Calculated properties

ScTlCaN2 (space group #160), (11-20) slab, 5.1 Å slab
functional: PET-OMAD-S (machine-learned potential)
surface energy: 1.4 J/m2

B27 titanium monosilicide, (010) slab, 5.5 Å slab
functional: r2SCAN
surface energy: 2.0 J/m2

Al2CoIr (space group #123), (110) slab, 8.3 Å slab
functional: CHGNet 0.3.0 (machine-learned potential)
surface energy: 1.1 J/m2

GaAgCs2F6 (space group #225), (110) slab, 9.5 Å slab
functional: PBE
surface energy: 0.3 J/m2

ruthenium monoarsenide (space group #62), (001) slab, 6.3 Å slab
functional: r2SCAN
surface energy: 1.5 J/m2

TiSe (space group Pnma), (001) surface, 6.2 Å film
functional: PBEsol
surface energy: 1.0 J/m2

AlCo2Ta (space group #123), (110) slab, 5.9 Å slab
functional: r2SCAN
remark: doubtful: it includes the strain energy of another functional's geometry
surface energy: 2.5 J/m2

ScMo2Ga4 (space group I4/mmm), (101) surface, 4.1 Å film
functional: MACE-MPA-0 (machine-learned potential)
surface energy: 1.4 J/m2

GST-124 (space group #166), (10-11) slab, 11.0 Å slab
functional: PW91
remark: doubtful: it includes the strain energy of another functional's geometry
surface energy: 0.3 J/m2

WTi (space group #65), (010) slab, 11.3 Å slab
functional: PBE
remark: doubtful: it includes the strain energy of another functional's geometry
surface energy: 2.6 J/m2

SnGeO4 (space group P21/c), (010) surface, 5.0 Å film
functional: rigid-ion Morse (force field)
surface energy: 2.0 J/m2

rock-salt PbTe (space group Fm-3m), (001) surface, 9.7 Å film
functional: CHGNet 0.3.0 (machine-learned potential)
surface energy: 0.1 J/m2

Al2In3As2Sb3 (space group #44), (100) slab, 4.4 Å slab
functional: PET-OMat-S (machine-learned potential)
surface energy: 0.4 J/m2

Zr2HfN3 (space group #71), (001) slab, 4.9 Å slab
functional: SevenNet-l3i5 (machine-learned potential)
surface energy: 2.3 J/m2

Al2CaSi2 (space group #164), (11-20) slab, 6.2 Å slab
functional: PBEsol
surface energy: 1.1 J/m2

hcp Zn (space group P63/mmc), (0001) surface, 7.4 Å film
functional: PBE
surface energy: 0.3 J/m2
experiment: surface energy = 0.575 J/m² (hcp, single crystal, (0001) face, cleavage)